We ran PBEsol on SrPt2 (Fd-3m) and found that its VRH Poisson's ratio is 0.310, its polycrystalline P-wave velocity is 3.985 km/s, its isotropic aggregate V_S is 2.090 km/s and its elastic Debye temperature θ_D is 258.8 K.
We ran r2SCAN on Y2CS (P63/mmc) and found that its ΔE_f is -1.57 eV/atom.
We ran MS0 on Pt3Rh (Pm-3m) and found that its average DOS within approximately ±0.2 eV of the Fermi level is 1.637 states/eV per atom and its average v_F is 3.385 10⁵ m/s.
When In2Al4AsSb5 (P3m1) is calculated with HSE06, the m_e* is 0.10 m0.